First-principles data

r²SCAN+rVV10 gives (1-ethyl-1,4-cyclohexadiene)(ethylbenzene)ruthenium adsorbed on a full inhibitor layer of (dimethylamino)trimethylsilane (bound by SiMe3(NMe2) + H* → SiC3H9* + C2H7N; 0.7 per nm²) on methylated amorphous SiO2 (a model of SiOCH), with 2.8 Si-CH3 and 1.4 OH per nm² (1.45 nm² cell) (remark: not checked against measurements; crowded by its periodic images; one patch of a glass that a learned potential made; the slab may have a lower form) an energy change on adsorption of the intact molecule (negative if bound) of -0.79 eV.